Computed values

With r2SCAN+rVV10, we obtain for a 6-atom Ta cluster on Ru(0001) (lowest flat-lying form) a shortest Ta-Ta internuclear distance in the cluster of 2.76 Å, a shortest bond length to surface Ru of 2.36 Å, a Bader charge transfer from the cluster to the support (positive when the cluster loses electrons) of 3.70 e, a cluster-projected net spin moment, Hirshfeld scheme of 0.3 Bohr magnetons and a cluster adhesion energy referenced to the unrelaxed gas-phase cluster in its supported shape (positive means bound) of 29.98 eV.
Calculations on Ta_4 on Si(111):CH3, one CH3 per outermost Si atom (lowest in energy among the flat-lying isomers) with r2SCAN+rVV10 (remark: may include a change of the surface itself) yield a shortest Ta-Ta internuclear distance in the cluster of 2.40 Å, a shortest bond length to surface H of 2.20 Å, a Bader charge transfer from the cluster to the support (positive when the cluster loses electrons) of 0.35 e, a cluster-projected net spin moment, Hirshfeld scheme of 0.0 Bohr magnetons and a cluster adhesion energy referenced to the unrelaxed gas-phase cluster in its supported shape (positive means bound) of 1.13 eV.
With PBEsol, we obtain for Ta_4 on β-Mo2N-structured tetragonal W2N(001), bare surface (lowest in energy among the flat-lying isomers) (remark: the surface is metastable, as it has a lower form) a shortest Ta-Ta internuclear distance in the cluster of 2.72 Å, a shortest bond length to surface N of 2.01 Å, a Bader charge transfer from the cluster to the support (positive when the cluster loses electrons) of 1.39 e, a cluster-projected net spin moment, Hirshfeld scheme of 0.0 Bohr magnetons and a cluster adhesion energy referenced to the unrelaxed gas-phase cluster in its supported shape (positive means bound) of 17.75 eV.
With PBEsol, we obtain for the clean Ti-terminated TiN(111) surface with an adsorbed Ta_6 cluster (lowest-energy 3D or upright configuration) (remark: the slab's magnetism may be an artefact) a shortest Ta-Ta internuclear distance in the cluster of 2.59 Å, a shortest bond length to surface Ti of 2.57 Å, a Bader charge transfer from the cluster to the support (positive when the cluster loses electrons) of -2.25 e, a cluster-projected net spin moment, Hirshfeld scheme of 0.0 Bohr magnetons and a cluster adhesion energy referenced to the unrelaxed gas-phase cluster in its supported shape (positive means bound) of 20.14 eV.
Calculations on 5-atom Ta nanocluster on ML h-BN (lowest-energy 3D or upright configuration) with r2SCAN+rVV10 yield a shortest Ta-Ta internuclear distance in the cluster of 2.53 Å, a shortest bond length to surface N of 2.27 Å, a Bader charge transfer from the cluster to the support (positive when the cluster loses electrons) of 1.15 e, a cluster-projected net spin moment, Hirshfeld scheme of 1.1 Bohr magnetons and a cluster adhesion energy referenced to the unrelaxed gas-phase cluster in its supported shape (positive means bound) of 2.64 eV.
Calculations on tantalum cluster (n = 4) on a bare GaN(10-10) substrate (lowest in energy among the flat-lying isomers) with r2SCAN+rVV10 (remark: the flat form isn't level) yield a shortest Ta-Ta internuclear distance in the cluster of 2.56 Å, a shortest bond length to surface N of 1.88 Å, a Bader charge transfer from the cluster to the support (positive when the cluster loses electrons) of 2.78 e, a cluster-projected net spin moment, Hirshfeld scheme of 1.8 Bohr magnetons and a cluster adhesion energy referenced to the unrelaxed gas-phase cluster in its supported shape (positive means bound) of 15.44 eV.
With r2SCAN+rVV10, we obtain for a 5-atom Ta cluster on W(110) (lowest flat-lying form) a shortest Ta-Ta internuclear distance in the cluster of 2.75 Å, a shortest bond length to surface W of 2.56 Å, a Bader charge transfer from the cluster to the support (positive when the cluster loses electrons) of 1.07 e, a cluster-projected net spin moment, Hirshfeld scheme of 1.6 Bohr magnetons and a cluster adhesion energy referenced to the unrelaxed gas-phase cluster in its supported shape (positive means bound) of 24.46 eV.